First-principles data

HSE06+D3 gives 4H-SnS2 in P63mc an a of 3.648 Å and a c of 12.17 Å. Measurements on SnS2 (P63mc) find a = 3.65, c = 11.8 Å (berndtite-4H).